DFT results

Compound  Case  Functional  Remark  In 3d chemical shift in binding energy, referenced to the average of all In sites in the defect-free film [eV]
amorphous In-Ga oxide (In:Ga = 3:1)  In atom (with a share of the trapped electrons; neighbours O at 2.09, 2.26, 2.29 and 2.35 Å; nearest metal Ga at 2.75 Å; 3.53 Å from the defect) at interstitial H (charge -1; as a hydroxyl; nearest metals In at 2.6 Å, Ga at 2.8 Å, Ga at 2.8 Å, In at 2.9 Å and Ga at 3.0 Å)  HSE06 ΔSCF on r2SCAN geometries  not checked against measurements; a learned potential made the glass; it may ionize in a larger cell; metals trap two of the electrons, and in HSE06 such forms are almost never as stable as charge +1; without the cell's charged background, about 0.2 eV higher per unit of positive charge  -0.75
amorphous indium gallium zinc oxide with an atomic ratio of In:Ga:Zn = 3:1:1  In atom (neighbours O at 2.04, 2.12, 2.23, 2.25 and 2.46 Å; H at 1.96 Å; nearest metal Ga at 3.00 Å; 1.96 Å from the defect) at interstitial H (charge -1; as H on metal; nearest metals In at 2.0 Å, In at 2.0 Å, In at 2.8 Å, In at 2.9 Å and In at 3.0 Å)  r2SCAN ΔSCF  not checked against measurements; a learned potential made the glass; usually not the lowest form at this charge; includes a lasting rearrangement of the glass; without the cell's charged background, about 0.2 eV higher per unit of positive charge  -0.26